- MnCl2(10-14), reaction Mn(PMe3)* + PMe3(g) → Mn(PMe3)2* at a top Mn atom (originally bonded to 5 Cl), 1.58 nm² surface cell: RPBE//r²SCAN+rVV10 (remark: not checked against measurements; a state may be metastable) reaction energy for uptake of the ligand 0.28 eV
- neutral Rh atom interacting with a neutral Pd atom in vacuum, head-on impact, CM-frame energies, lowest electronic state obtained: scalar-relativistic LDA (remark: not checked against measurements) closest-approach distance at 1000 eV 0.694 Å, closest-approach distance at 3000 eV 0.4972 Å
- polar orthorhombic ZrO2 (space group Pca2_1) with 6.25% of the cations replaced by In and 6.25% by Nb, stress-free, Zr28In2Nb2O64 SQS supercell, one configuration: r²SCAN+rVV10 ECN of O 3.4, average bond length lav of O 2.137 Å
- gas-phase dissociation pyrrolidine⁺ → NC4H8⁺ (rearranged) + H: ωB97M-V//ωB97X-D3(BJ) (remark: not checked against measurements) dissociation energy (T = 0 K) 1.16 eV
- silicon-I, Au_Si, net magnetization 1 μB (q = 0), 0 μB (q = -1): DD-r²SCAN (remark: the spin is unsure) configuration-coordinate difference ΔQ between the q = 0 and q = -1 equilibrium geometries 2.06 amu^½ Å, maximum atomic displacement between charge states 0 and -1 0.11 Å
- an isolated pair of neutral Ne and Si atoms, lowest electronic state found, spin-unrestricted: scalar-relativistic r²SCAN number of excess majority-spin electrons at a distance of 0.8 Å 2, number of excess majority-spin electrons at a distance of 0.9 Å 2, number of excess majority-spin electrons at a distance of 1 Å 2, number of excess majority-spin electrons at a distance of 1.1 Å 2, number of excess majority-spin electrons at a distance of 1.2 Å 2, number of excess majority-spin electrons at a distance of 1.3 Å 2
- single ruthenium adatom at a B step with a triangular microfacet on Ru(0001), with Ge in every third edge site: DFT-PBEsol (remark: the adatom is metastable, as it's lower once it enters or rearranges the surface; functionals disagree on its spin; the added element's arrangement is assumed) minimum Ru distance at the step's foot 2.46 Å, Bader charge at the foot of the step -0.06 e, magnitude of the Hirshfeld spin moment at the step's foot 0.00 μ_B
- gaseous SiMe2(tBu), name: (tert-butyl)dimethylsilicon: ωB97M-V without VV10//ωB97X-D3(BJ) μ_tot 0.61 D